Computed values

crystal & system & theory & remark & result \\
\hline
α-cristobalite SiO2(101) surface with 4.9 single silanol groups/nm² & reaction O-WCl5* + NH3 → O-WCl4(NH2)* + HCl (co-reactant's ligand exchange; following O-H* + WCl6 → O-WCl5* + HCl; the grafted W is bonded to one O of the surface), slab area 1.63 nm² per cell & transition-state theory on rev-vdW-DF2//r²SCAN+rVV10 & r2SCAN+rVV10 missed its lab check on barriers & base-10 logarithm of the forward reaction rate constant (s⁻¹) from the adsorbed complex at 300 °C 2.8; base-10 logarithm of the forward reaction rate constant (s⁻¹) from the adsorbed complex at 400 °C 4.2 \\
(0001) face of β-Si3N4 bearing 6.0 NH2 and 6.0 NH per 100 Å² & reaction N-H* + SiH3(NEt2) → N-SiH3* + HNEt2 (first ligand exchange), slab area 1.50 nm² per cell & transition-state theory on HSE06-D3(BJ)//r²SCAN+rVV10 with a CCSD(T) cluster correction & r2SCAN+rVV10 missed its lab check on barriers & base-10 logarithm of the forward reaction rate constant (s⁻¹) from the adsorbed complex at 100 °C -5.3; base-10 logarithm of the forward reaction rate constant (s⁻¹) from the adsorbed complex at 200 °C -1.7; base-10 logarithm of the forward reaction rate constant (s⁻¹) from the adsorbed complex at 300 °C 0.6; base-10 logarithm of the forward reaction rate constant (s⁻¹) from the adsorbed complex at 400 °C 2.3 \\
clean Si(111)-2×2 with adatoms & reaction Si4H10(g) → Si2H5* + Si2H5* (dissociative adsorption; Si2H5 goes to the Si rest atom and Si2H5 to the Si adatom) at an adatom and the nearest rest atom (bare Si and bare Si), 1.54 nm² cell & transition-state theory on r²SCAN+rVV10 & this method missed its lab check on barriers & log10 of the surface reaction rate constant in s⁻¹, starting from the adsorbed state, at 400 °C 10.0; log10 of the surface reaction rate constant in s⁻¹, starting from the adsorbed state, at 600 °C 10.5; log10 of the surface reaction rate constant in s⁻¹, starting from the adsorbed state, at 800 °C 10.9; log10 of the surface reaction rate constant in s⁻¹, starting from the adsorbed state, at 1000 °C 11.1 \\
amorphous InGaZnO4 with 6.9 OH per nm² & reaction O-H* + O-GaEt2* → (O)2GaEt* + C2H6 (later ligand exchange; following O-H* + GaEt3 → O-GaEt2* + C2H6; the grafted Ga is bonded to two O of the surface), 1.16 nm² cell & transition-state theory on HSE06-D3(BJ)//r²SCAN+rVV10 & r2SCAN+rVV10 missed its lab check on barriers; a higher saddle may lie on the way; a lower path may exist; one patch of a glass that a learned potential made & common logarithm of the reaction rate constant over the barrier (s⁻¹) at T = 100 °C -9.2; common logarithm of the reaction rate constant over the barrier (s⁻¹) at T = 200 °C -4.8; common logarithm of the reaction rate constant over the barrier (s⁻¹) at T = 300 °C -1.9; common logarithm of the reaction rate constant over the barrier (s⁻¹) at T = 400 °C 0.2 \\